DFT results

compound & space group & case & functional & CBM depth below vacuum [eV] & experiment \\
\hline
vacancy-ordered double perovskite cesium hexachlorostannate & Fm-3m & (110) face, 3.7 Å slab & vdW-DF-cx & 3.77 & - \\
beta-Ge3N4 & P63/m & (0001) surface, 7.7 Å film & GGA-PBEsol & 5.14 & - \\
baddeleyite-type hafnium oxide & - & (001) face, 5.2 Å slab & PW91 & 2.72 & HfO2 (phase not stated): electron affinity 2.5 eV \\
orthorhombic CsCNO & Pnma & (100) face, 3.9 Å slab & HSE06@PBE & 1.15 & - \\
In2AsSb & Pmn21 & (100) surface, 9.1 Å film & GGA-PBE & 4.00 & - \\
alpha-NaVO3 & C2/c & (001) surface, 11.1 Å film & GGA-PBEsol & 3.89 & - \\
wurtzite cadmium telluride & - & (10-10) face, 4.0 Å slab & GGA-PBE & 3.66 & CdTe (zinc blende, F-43m): electron affinity 4.28 eV (300 K) \\
orthorhombic tantalum pentoxide & Pmmn & (010) face, 6.6 Å slab & GGA-PBE & 3.69 & Ta2O5 (phase not stated): electron affinity 3.3 eV \\
rhombohedral InAlPSb & R3m & (11-20) face, 4.3 Å slab & PW91 & 3.48 & - \\
scandium nitride & - & (001) film, ~11 Å thick, outermost Sc replaced by Al & LDA & 5.45 & - \\
orthorhombic CsCNS & Pnma & (100) face, 4.1 Å slab & TPSS & 1.39 & - \\
1T-hafnium disulfide & P-3m1 & sheet, 2 layers thick & GGA-PBEsol & 5.28 & - \\
AlSb & F-43m & (110) surface, 6.6 Å film & HSE06@PBE & 4.61 & electron affinity 3.65 eV (single crystal, (110) face, photoelectric threshold minus gap) \\
rhombohedral B2NP & R3m & (11-20) face, 7.3 Å slab & optB88-vdW & 4.84 & - \\
rhombohedral GaBN2 & R3m & (11-20) face, 7.2 Å slab & HSE06@PBE & 2.88 & - \\
monoclinic ordered Mg0.5Zn0.5O & Cm & (010) face, 8.2 Å slab & LDA & 3.55 & - \\